Simulation summary

transition-state theory on r2SCAN+rVV10 predicts that a single Mo adatom at a B step (with a triangular microfacet) of Re(0001) (remark: this method missed its lab check on barriers) has a terrace diffusion hop rate per path at 25 °C of 9.2e+06 s⁻¹, a terrace diffusion hop rate per path at 100 °C of 1.1e+08 s⁻¹, a terrace diffusion hop rate per path at 250 °C of 2e+09 s⁻¹ and a terrace diffusion hop rate per path at 400 °C of 9.8e+09 s⁻¹.